crystal & space group & case & functional & remark & result \\
\hline
MgScZr2N & P4/mmm & on the lattice of MgScTi2N & r2SCAN & - & density of states within about 0.2 eV of the Fermi level 0.408 states/eV per atom; Drude plasma energy (mean over directions) 4.366 eV; Drude plasma energy (in the basal plane) 4.214 eV; Drude plasma energy (along c) 4.656 eV; resistivity times mean free path, ρλ (mean over directions) 14.14 10⁻¹⁶ Ω m²; resistivity times mean free path, ρλ (in the basal plane) 15.44 10⁻¹⁶ Ω m² \\
Cu$_{2}$LaMg & No. 166 & - & PBEsol & - & density of states within about 0.2 eV of the Fermi level 0.703 states/eV per atom; mean Fermi velocity 4.570 10⁵ m/s; Drude plasma energy (mean over directions) 4.873 eV; Drude plasma energy (in the basal plane) 5.504 eV; resistivity times mean free path, ρλ (mean over directions) 11.36 10⁻¹⁶ Ω m²; resistivity times mean free path, ρλ (in the basal plane) 9.035 10⁻¹⁶ Ω m² \\
CrB-type GeY & - & -2.4% [100] uniaxial strain & PBEsol & - & density of states within about 0.2 eV of the Fermi level 0.534 states/eV per atom; mean Fermi velocity 4.346 10⁵ m/s; uniaxial stress, positive in tension -2.953 GPa \\
SrRh2B2 & Fddd & - & PBEsol & - & density of states within about 0.2 eV of the Fermi level 0.205 states/eV per atom \\
TiNbAu & P4/nmm & - & PBEsol & - & density of states within about 0.2 eV of the Fermi level 0.920 states/eV per atom; shear modulus (Hill average) 56.63 GPa; Young's modulus (Hill average) 152.6 GPa; elastic constant C11 226.9 GPa; elastic constant C12 128.4 GPa; elastic constant C13 136.5 GPa \\
C$_{3}$Hf$_{2}$Mo$_{2}$N & No. 47 & - & r2SCAN & - & density of states within about 0.2 eV of the Fermi level 0.486 states/eV per atom \\
Ir$_{2}$Nb$_{3}$Zr$_{3}$ & No. 155 & in the Ti$_{3}$Nb$_{3}$Ir$_{2}$ lattice & HSE06 & - & density of states within about 0.2 eV of the Fermi level 0.531 states/eV per atom \\
Al$_{4}$CuRh & No. 156 & - & LDA & - & density of states within about 0.2 eV of the Fermi level 0.407 states/eV per atom \\
AgTi$_{3}$ & No. 123 & - & r2SCAN & - & density of states within about 0.2 eV of the Fermi level 1.003 states/eV per atom; mean Fermi velocity 1.988 10⁵ m/s \\
C$_{2}$Hf$_{3}$N & No. 164 & [0001]–[1$\bar{1}$00] shear strain: +1.8% & MS-B86bl & - & density of states within about 0.2 eV of the Fermi level 0.152 states/eV per atom; energy relative to the unstrained cell 2.415 meV/atom; shear stress 3.606 GPa \\
WC-type ZrS & P-6m2 & -1% biaxial strain in the (10-10) plane & rMS-RPBEl & - & density of states within about 0.2 eV of the Fermi level 0.092 states/eV per atom; energy relative to the unstrained cell 3.119 meV/atom; mean in-plane stress, positive in tension -2.749 GPa \\
Al$_{4}$Ni & No. 166 & in the AgAl$_{4}$ lattice & r2SCAN & - & density of states within about 0.2 eV of the Fermi level 0.392 states/eV per atom \\
PbSiSnSr$_{2}$ & No. 6 & - & r2SCAN & - & density of states within about 0.2 eV of the Fermi level 0.343 states/eV per atom \\
Ag$_{3}$GaSr & No. 107 & - & optB86b-vdW & - & density of states within about 0.2 eV of the Fermi level 0.473 states/eV per atom \\
AuGa$_{2}$Zr & No. 123 & - & HSE06 & - & density of states within about 0.2 eV of the Fermi level 0.274 states/eV per atom; mean Fermi velocity 8.202 10⁵ m/s; shear modulus (Hill average) 55.22 GPa; Young's modulus (Hill average) 144.2 GPa; elastic constant C11 182.4 GPa; elastic constant C12 109.4 GPa \\
AgGaMg$_{6}$ & No. 139 & - & PBEsol & - & density of states within about 0.2 eV of the Fermi level 0.346 states/eV per atom; shear modulus (Hill average) 20.58 GPa; Young's modulus (Hill average) 53.59 GPa; elastic constant C11 75.08 GPa; elastic constant C12 20.95 GPa; elastic constant C13 39.16 GPa \\
AuGa$_{2}$La$_{3}$ & No. 123 & - & HSE12 & doubtful & density of states within about 0.2 eV of the Fermi level 0.609 states/eV per atom \\
AlNb & No. 63 & - & HSE06 & - & density of states within about 0.2 eV of the Fermi level 0.232 states/eV per atom; mean Fermi velocity 5.601 10⁵ m/s \\
Hf$_{4}$N$_{2}$SnZn & No. 187 & - & r2SCAN & - & density of states within about 0.2 eV of the Fermi level 0.306 states/eV per atom \\
Ag$_{2}$AuIn & No. 99 & in the AuInSn$_{2}$ lattice & r2SCAN & - & density of states within about 0.2 eV of the Fermi level 0.345 states/eV per atom \\
Mo$_{3}$Sb & No. 223 & - & HSE06 & - & density of states within about 0.2 eV of the Fermi level 0.524 states/eV per atom; shear modulus (Hill average) 116.6 GPa; Young's modulus (Hill average) 302.9 GPa; elastic constant C11 447.9 GPa; elastic constant C12 152.2 GPa; elastic constant C44 99.43 GPa \\
MoZn$_{4}$ & No. 229 & - & HSE06 & - & density of states within about 0.2 eV of the Fermi level 0.475 states/eV per atom; spin polarisation near the Fermi level -42.57 %; largest spin moment on one atom 2.533 μB \\
AgScSi & No. 187 & - & AM05 & - & density of states within about 0.2 eV of the Fermi level 0.481 states/eV per atom; mean Fermi velocity 4.960 10⁵ m/s \\
InLaSiZn$_{2}$ & No. 107 & in the Mg$_{2}$LaInSi lattice & r2SCAN & - & density of states within about 0.2 eV of the Fermi level 0.565 states/eV per atom; Drude plasma energy (mean over directions) 4.018 eV; Drude plasma energy (in the basal plane) 3.823 eV; Drude plasma energy (along c) 4.383 eV; resistivity times mean free path, ρλ (mean over directions) 16.86 10⁻¹⁶ Ω m²; resistivity times mean free path, ρλ (in the basal plane) 19.30 10⁻¹⁶ Ω m² \\
AgAlZr & No. 187 & +1.5% [0001] uniaxial strain & LAK & - & density of states within about 0.2 eV of the Fermi level 0.544 states/eV per atom; mean Fermi velocity 4.260 10⁵ m/s; energy relative to the unstrained cell 1.176 meV/atom; uniaxial stress, positive in tension 1.518 GPa \\
Al$_{3}$RuSc$_{3}$Sn$_{2}$ & No. 189 & - & HISS & - & density of states within about 0.2 eV of the Fermi level 0.176 states/eV per atom \\
Fe$_{3}$Ge$_{2}$Pb & No. 187 & - & r²SCAN+rVV10 & - & density of states within about 0.2 eV of the Fermi level 0.450 states/eV per atom; spin polarisation near the Fermi level -4.04 %; largest spin moment on one atom 2.610 μB \\
1T-NbSe$_{2}$ & - & +1.5% [1$\bar{1}$00] uniaxial strain & LDA & - & density of states within about 0.2 eV of the Fermi level 0.539 states/eV per atom; mean Fermi velocity 5.156 10⁵ m/s; energy relative to the unstrained cell 1.792 meV/atom; uniaxial stress, positive in tension 1.933 GPa \\
omega-phase Ti & - & +0.75% [0001] uniaxial strain & r2SCAN & - & density of states within about 0.2 eV of the Fermi level 0.845 states/eV per atom; mean Fermi velocity 2.287 10⁵ m/s; energy relative to the unstrained cell 0.794 meV/atom; uniaxial stress, positive in tension 1.853 GPa \\
Ba$_{2}$GeSn & No. 38 & - & optB88-vdW & - & density of states within about 0.2 eV of the Fermi level 0.394 states/eV per atom; mean Fermi velocity 3.504 10⁵ m/s \\
Al$_{3}$CuTi$_{2}$ & No. 65 & in the Ti$_{2}$PtAl$_{3}$ lattice & LDA (VWN) & - & density of states within about 0.2 eV of the Fermi level 0.571 states/eV per atom \\
Cu$_{3}$Sn & No. 221 & - & r2SCAN & - & density of states within about 0.2 eV of the Fermi level 0.270 states/eV per atom; mean Fermi velocity 11.34 10⁵ m/s; Drude plasma energy (mean over directions) 8.334 eV; resistivity times mean free path, ρλ (mean over directions) 8.418 10⁻¹⁶ Ω m² \\